DFT results

r2SCAN, harmonic gives ordered Mg0.4Cd0.6Se (#119) a lowest zone-center optical phonon frequency from r2SCAN (imaginary modes shown as negative) of 37 1/cm, a r2SCAN wavenumber of the highest optical mode at Γ excluding the non-analytical term of 316 1/cm, a minimum r2SCAN phonon frequency at cell-doubling zone-boundary points (negative if imaginary) of 23 1/cm, a largest imaginary phonon frequency (r2SCAN, given as negative, 0 if none) of 0 1/cm, a maximum phonon frequency (r2SCAN) of 316 1/cm and an average phonon frequency ⟨ω⟩ calculated with r2SCAN of 149 1/cm.